Cu2MnInS4 (I-42m) / r2SCAN / mean on site force constant (Cu): 75 N/m / mean on site force constant (Mn): 129 N/m / mean on site force constant (In): 146 N/m / mean on site force constant (S): 137 N/m
Cu2SnS3 (Cc) / r2SCAN / mean on site force constant (Cu): 60 N/m / mean on site force constant (Sn): 187 N/m / mean on site force constant (S): 137 N/m
Ba1 Ca1 Mg2 Si2 (P-3m1, no. 164) / r2SCAN / mean on site force constant (Ba): 51 N/m / mean on site force constant (Ca): 78 N/m / mean on site force constant (Mg): 76 N/m / mean on site force constant (Si): 76 N/m
Co1 O4 V1 (Cmcm, no. 63) / r2SCAN+U / mean on site force constant (Co): 442 N/m / mean on site force constant (V): 741 N/m / mean on site force constant (O): 283 N/m
Ba2Ce(CO3)3F (P21/m) / r2SCAN+U / mean on site force constant (Ba): 99 N/m / mean on site force constant (Ce): 179 N/m / mean on site force constant (C): 895 N/m / mean on site force constant (O): 381 N/m / mean on site force constant (F): 58 N/m
As1 In1 Te1 Zn1 (R3m, no. 160) / r2SCAN+rVV10 / mean on site force constant (Zn): 90 N/m / mean on site force constant (In): 128 N/m / mean on site force constant (As): 159 N/m / mean on site force constant (Te): 118 N/m
Cu3Au-type NbIr3 / r2SCAN / mean on site force constant (Nb): 198 N/m / mean on site force constant (Ir): 247 N/m
Y3SbO7 (Cmcm) / r2SCAN / mean on site force constant (Y): 215 N/m / mean on site force constant (Sb): 619 N/m / mean on site force constant (O): 203 N/m
O3 S1 Sr1 (P2_1/m, no. 11) / r2SCAN / mean on site force constant (Sr): 94 N/m / mean on site force constant (S): 747 N/m / mean on site force constant (O): 276 N/m
Ba3AlAs3 (Cmce) / r2SCAN+rVV10 / mean on site force constant (Ba): 59 N/m / mean on site force constant (Al): 135 N/m / mean on site force constant (As): 84 N/m
Ag2InBSe4 (I-4) / r2SCAN / mean on site force constant (Ag): 45 N/m / mean on site force constant (In): 133 N/m / mean on site force constant (B): 172 N/m / mean on site force constant (Se): 144 N/m
La2 O1 Se2 (P2_1/c, no. 14) / r2SCAN / mean on site force constant (La): 134 N/m / mean on site force constant (O): 100 N/m / mean on site force constant (Se): 85 N/m
O6 Rb2 Te1 Ti1 (R3, no. 146) / r2SCAN / mean on site force constant (Rb): 61 N/m / mean on site force constant (Ti): 352 N/m / mean on site force constant (Te): 688 N/m / mean on site force constant (O): 214 N/m
Er1 F1 Na1 O4 P1 (C2/m, no. 12) / r2SCAN / mean on site force constant (Na): 38 N/m / mean on site force constant (Er): 263 N/m / mean on site force constant (P): 1042 N/m / mean on site force constant (O): 343 N/m / mean on site force constant (F): 109 N/m
BiCoTeO6 (P-31c) / r2SCAN+U / mean on site force constant (Bi): 137 N/m / mean on site force constant (Co): 493 N/m / mean on site force constant (Te): 706 N/m / mean on site force constant (O): 232 N/m
Cl4 Cs2 Cu1 (Pnma, no. 62) / r2SCAN+rVV10 / mean on site force constant (Cs): 27 N/m / mean on site force constant (Cu): 134 N/m / mean on site force constant (Cl): 58 N/m